First-principles data

the study of doping limits (r2SCAN, against HSE06's band edges) run on Al5C20N4PSi18 (space group Pm) finished: n-type pinning energy below the CBM = 1.25 eV, p-type doping limit above the VBM = 1.36 eV, doping limit (lesser of n-type and p-type) = 1.25 eV